## SrFe2Al3 (Cmcm)
r2SCAN with spin–orbit coupling results
magnetocrystalline anisotropy constant: 0.072 MJ/m³
MAE: 0.025 meV per magnetic atom

## Ti₃AtCl₇ (P1, No. 1)
r2SCAN+U+rVV10 results
Ti–Cl nearest-neighbor distance: 2.40 Å
Ti–At nearest-neighbor distance: 2.90 Å

## GdPt (Pnma, No. 62)
r2SCAN results
platinum electric field gradient (V_zz): 15.2 ×10²¹ V/m²
electric field gradient asymmetry η at the platinum nucleus: 0.90

## Ba₆IrF (R3̄, No. 148)
r2SCAN results
Ir quadrupolar coupling constant C_Q (absolute value): 4.61 MHz
max. NQR freq. (Ir): 2.31 MHz
fluorine electric field gradient (V_zz): -0.02 ×10²¹ V/m²

## PtAg₃ (Pm3̄m, No. 221), neutral V_Ag center, Ag-rich regime
r2SCAN results
remark: ends as Pt on Ag's site, 5.0 Å from a vacancy of Pt
ΔM_tot: 0.0 μB

## V₆SiC₄ (Cmcm, No. 63)
r2SCAN results
minimum unscreened ħω_p over polarizations: 2.18 eV
energy of the lowest-lying plasmon: 23.35 eV
width of the energy range where the principal components of Re ε differ in sign: 0.00 eV

## CrIr4Ga3 (P4/mmm), 193Ir Mössbauer spectrum
r2SCAN results
electric quadrupole splitting at the iridium nucleus: -0.51 mm/s
iridium electric field gradient (V_zz): -3.32 ×10²¹ V/m²

## Sr₂RuPt₃Ge₄ (P4̄m2, No. 115)
r2SCAN results
Ru quadrupolar coupling constant C_Q (absolute value): 16.3 MHz
max. NQR freq. (Ru): 4.89 MHz

## Cu₃POSe₃ (Cm, No. 8), Hᵢ center
HSE06 results
transition level (+/-) above E_v: 0.73 eV
transition level (+/-) below E_c: 0.54 eV

## CdIn₄As₄Se (R3m, No. 160), V_Se center
DD-RSH-CAM results
transition level (2+/0) above E_v: 0.29 eV
transition level (2+/0) below E_c: 0.24 eV

## Cu₂CdSiTe₂Se₂ (Fmm2, No. 42)
GW (G₀W₀@r2SCAN) results
calculated smallest direct gap: 1.24 eV
calculated band gap with SOC: 1.16 eV
calculated minimum direct band gap with spin-orbit coupling: 1.16 eV

## K₄Al₃Si₃O₁₂ (P4̄3n, No. 218)
r2SCAN results
energy above the hull (EAH): 15 meV per atom

## Fe₂RhAu (I4/mmm, No. 139)
r2SCAN with spin–orbit coupling results
orbital moment of Fe for c-axis magnetisation: 0.061 μB
orbital moment of Rh for c-axis magnetisation: 0.032 μB
m_L(Fe) with spins along the a direction: 0.054 μB
m_L(Rh) with spins along the a direction: 0.048 μB

## LaPd₂Au₄ (I4/mmm, No. 139)
r2SCAN results
gold electric field gradient (V_zz): 21.8 ×10²¹ V/m²
electric field gradient asymmetry η at the gold nucleus: 0.94
Au quadrupolar coupling constant C_Q (absolute value): 288 MHz
max. NQR freq. (Au): 164 MHz

## MnInSn₂S₅ (P2₁, No. 4)
r2SCAN+rVV10 results
min E(other magnetic orders) − min E(altermagnetic orders): -105 meV per magnetic atom

## beta-silicon nitride, Gd_Si center
r2SCAN with HSE06 band edges results
zero-phonon energy for electron capture at a centre of charge 0: 4.50 eV
lattice reorganization energy λ (e⁻ capture, initial q = 0): 1.50 eV
photoluminescence peak energy for radiative recombination of a conduction-band electron with the defect in charge state 0: 3.00 eV
FWHM at 300 K of the luminescence from electron capture by a centre of charge 0: 0.83 eV

## CrNi4 (Immm)
r2SCAN results
energy above the hull (EAH): 36 meV per atom
atomization energy per atom: 4.38 eV atom⁻¹
total density of states (TDOS) at E_F: 1.21 per eV per atom
Sommerfeld parameter γ from the bare DOS at E_F: 14.25 mJ/(mol K²)
density: 8.69 g/cm^3

## spinel magnesium orthosilicate, F_O center, at the defect's most favorable μ limit
r2SCAN with HSE06 band edges results
energy of defect formation with the Fermi level at the gap centre: 0.82 eV

## beta-indium monoselenide, conduction electrons
HSE06 with spin–orbit coupling results
Seebeck coefficient at 300 K and a carrier concentration of 1e+20 cm⁻³: -23 μV/K

## Na₈BaSr₃ (P3m1, No. 156)
r2SCAN results
mean Bader effective charge Q_B of Na: 0.40 e
mean Bader effective charge Q_B of Sr: -1.18 e

## (O₂)RhF₆ (P1̄, No. 2)
r2SCAN+rVV10 results
ρλ along the worst axis: 450 ×10⁻¹⁶ Ω m²
spin polarization of the current: -100 %

## V₂Ni₉Si (P4/mmm, No. 123)
r2SCAN with spin–orbit coupling results
magnetocrystalline anisotropy constant: 0.15 MJ/m³
MAE: 0.061 meV per magnetic atom

## Ba2InGaO5 (Imma), Ga on In's site, in the growth that favours it most
r2SCAN with HSE06 band edges results
energy of formation for net charge +1 with the electron chemical potential at the VBM: 0.49 eV

## Sr3AlSb3 (Cmce), holes
HSE06 with spin–orbit coupling results
Seebeck coefficient at 600 K and a carrier concentration of 1e+21 cm⁻³: 47 μV/K

## rocksalt europium selenide (Fm3̄m, No. 225)
r2SCAN+U results
θ_CW: 13 K
expt.: Curie-Weiss temperature = 9 K (undoped, insulating)

## K2Ag2TeO6 (C2/m)
r2SCAN shifted to the HSE06 gap results
refractive index at 589 nm: 4.46

## Sr₂Pd₃AuBi₄ (P4̄m2, No. 115)
r2SCAN+rVV10 results
gold electric field gradient (V_zz): -1.31 ×10²¹ V/m²
electric field gradient asymmetry η at the gold nucleus: 0.00

## amorphous silicon lanthanum aluminum oxynitride (La/(Si+La+Al) = 0.23, Al/(Si+La+Al) = 0.1, N/(N+O) = 0.29)
r2SCAN+U with HSE06's shift results
remark: a learned potential made the glass
calculated Tauc gap: 4.920 eV
refractive index at 633 nm: 1.814

## Mg₄Sb₂O₉ (P3̄c1, No. 165), Fe_Mg center, 4d position, fractional coordinates 1/3, 2/3, 0.31, growth conditions that best promote this defect
r2SCAN with HSE06 band edges results
energy of formation for net charge +3 with the electron chemical potential at the VBM: -4.22 eV

## Zr₄Ir₂N (Fd3̄m, No. 227), Mössbauer hyperfine parameters of 193Ir
r2SCAN results
electric quadrupole splitting at the iridium nucleus: 1.58 mm/s
iridium electric field gradient (V_zz): 10.2 ×10²¹ V/m²
electric field gradient asymmetry η at the iridium nucleus: 0.00

## AgMgAsO4 (I-4)
r2SCAN results
rms vibrational amplitude of silver along a single axis at T = 298 K: 0.146 Å
rms vibrational amplitude of magnesium along a single axis at T = 298 K: 0.105 Å
rms vibrational amplitude of arsenic along a single axis at T = 298 K: 0.098 Å
rms vibrational amplitude of oxygen along a single axis at T = 298 K: 0.125 Å

## ZnTi₂O₂(PO₄)₂ (Fdd2, No. 43)
r2SCAN results
rms vibrational amplitude of zinc along a single axis at T = 298 K: 0.108 Å
rms vibrational amplitude of titanium along a single axis at T = 298 K: 0.074 Å
rms vibrational amplitude of phosphorus along a single axis at T = 298 K: 0.078 Å
rms vibrational amplitude of oxygen along a single axis at T = 298 K: 0.107 Å